DFT results

When a surface Hf atom (bonded to 4 O and 2 F, and to F of the adsorbate; 1.5 Å below the adsorbate-free surface's top heavy atom) beside reacted NF3 (split into NO (with O from the slab, with no bond to the surface) and 3 × F (on Hf)) on fluorinated (001)-oriented m-HfO₂ slab with 7.6 bridge-bonded F atoms per nm² (at a coverage of 0.95/nm²) is calculated with r2SCAN ΔSCF on r2SCAN+rVV10 geometries (remark: its lab check passed, but had no case like this; one of several forms of this termination; the surface is metastable, as it has a lower form; its calibration, in a metal, may not carry over; other products may be lower; less sure for a transition metal in a compound), the EB(Hf 4f7/2) (adsorbate-free surface E_vac = 0, calibrated to one experimental line) is 23.57 eV.